Within LDA, W4CoAg in R-3m (remark: doubtful: it includes the strain energy of another functional's geometry) is found to have an energy of formation of 0.80 eV per atom.

Within PBE+D3(BJ), trigonal ordered SnSSe0.5Te0.5 in P3m1, No. 156 (P3m1 order with 10% unlike pairs) is found to have an energy of formation of -0.34 eV per atom.